Computed values

[ωB97M-V//ωB97X-D3(BJ)] gas-phase dissociation BMe3(PMe3) → BMe2(PMe3) + CH3 (remark: not checked against measurements): 0 K bond dissociation energy = 3.68 eV
[r2SCAN+rVV10] a 5-atom Zn cluster on bare RuO2(110), lowest form found, unreacted with the surface (remark: this method missed its lab check; the slab's magnetism may be an artefact): cluster binding energy per atom vs. separated adatoms on the surface (positive = bound) = 0.59 eV, energy required to detach a single atom from the cluster onto the bare surface as an isolated adatom = 0.47 eV, energy per atom relative to the bulk metal = -0.18 eV, Eb = (E_slab + n E_atom − E_cluster/slab)/n = 1.86 eV, splitting energy into 3-atom + 2-atom adsorbed clusters = 0.14 eV
[r2SCAN+rVV10] uncovered Ni(100) surface, etch step SF6(g) → 2 F (each on 2 Ni) + SF4 (on 2 Ni), where the SF4 is held only through its F, with no bond from its S to the surface (SF6 breaking its S-F bond), in-plane supercell area: 0.96 nm2: ZPE correction to the activation energy from the adsorbed state = -0.13 eV, ZPE correction to the transition-state energy (vs. separated reactants) = -0.13 eV, zero-point correction to the adsorption energy before reaction = 0 eV, change in zero-point energy from the separated reactants to the product = -0.16 eV
[DFT-r2SCAN] o-hafnium oxide (Pca2_1), Si incorporated on the Hf sublattice adjacent to Ti incorporated on the Hf sublattice, charge-state-specific ground-state geometry (remark: the spin is unsure; its two charges lie on unlike sites or axes; not checked against measurements): charge-state transition level (-/2-) referenced to the VBM = 4.27 eV, pressure coefficient of the (-1/-2) charge transition level with respect to the valence band edge = 50 meV/GPa, pressure coefficient of the depth of the (-1/-2) charge transition level below the conduction band edge = -39 meV/GPa